Simulation summary

Q: What does PBEsol+DMFT give for Rh2HfP2 in P-3m1, no. 164?
A: The calculated energy gap is 0.00 eV.

Task: estimate the rVV10 result for BiSeI (bismuth selenide iodide) in P63mc, no. 186.
Answer: calculated energy gap 1.44 eV
Experiment gives BiSeI (Pnma) an optical gap of 1.28 eV (optical absorption).

Q: What does r²SCAN give for Cd2Zn2SeTe3 in R3m, no. 160 (m/n superlattice, m = 2, n = 2)?
A: The calculated energy gap is 1.10 eV.

Q: What does r²SCAN give for AgCd2Li2 in P4/m, no. 83 (m/n superlattice, m = 1, n = 1)?
A: The calculated energy gap is 0.00 eV.

Q: What does DD-r²SCANH give for PbSnO2 in Pm, no. 6 (m/n superlattice, m = 1, n = 1)?
A: The calculated energy gap is 2.56 eV.

Q: What does r²SCAN-L give for AuPd in Fd-3m, no. 227 (m/n superlattice, m = 2, n = 2)?
A: The calculated energy gap is 0.00 eV.

Q: What does revM11 give for CdZnMg2SSe3 in Cm, no. 8 (m/n superlattice, m = 1, n = 1)?
A: The calculated energy gap is 7.21 eV.

Q: What does r²SCAN give for Ga2Ag3Cu3Ca4 in R-3m, no. 166 (m/n superlattice, m = 2, n = 2)?
A: The calculated energy gap is 0.00 eV.

Task: estimate the evGW@r²SCAN result for Ga3In3P4As2 in C222, no. 21 (m/n superlattice, m = 1, n = 1).
Answer: calculated energy gap 1.47 eV

Q: What does HSE give for AgPtB in P-3m1 (4 + 4 superlattice)?
A: The calculated energy gap is 0.00 eV.

Task: estimate the HSE result for AlAgCl3I in P1, no. 1.
Answer: calculated energy gap 4.66 eV

Q: What does DD-PBE0 give for MgTiO3 in Cmcm?
A: The calculated energy gap is 3.62 eV.
Experiment gives MgTiO3 (geikielite, R-3) a band gap of 3.7 eV.

Q: What does N12-SX give for HgCdS2 in P4/mmm, no. 123 (m/n superlattice, m = 1, n = 1)?
A: The calculated energy gap is 0.00 eV.

Q: What does r²SCAN give for AlFe3Si2 in P4/mmm, no. 123?
A: The calculated energy gap is 0.00 eV.

Task: estimate the LDA result for Pd2TeSeS2 in P21, no. 4 (m/n superlattice, m = 2, n = 2).
Answer: calculated energy gap 0.61 eV

Q: What does WC give for PbLu3C in Pm-3m, no. 221?
A: The calculated energy gap is 0.00 eV.